Simulation summary

Calculations on triclinic GaRh2Ce2 (P-1) with r2SCAN yield a mean Bader basin volume (Ce) of 20.4 Å³, a mean Bader basin volume (Rh) of 21.5 Å³ and a mean Bader basin volume (Ga) of 18.5 Å³.
With r2SCAN, we obtain for Y2Ag2Sn (P4/mbm) a reflectance (450 nm) of 54 %, a reflectance (550 nm) of 54 %, a reflectance (633 nm) of 53 % and a reflectance (650 nm) of 52 %.
With r2SCAN, we obtain for tetragonal AuLa5Ge2 (I4/mcm) a states at Fermi level with spin-orbit coupling of 0.62 per eV per atom.
Calculations on triclinic Fe2K3Cl8 (P-1) with HSE06 yield a sizes of the largest moments within atomic spheres (Fe) of 3.75 μB.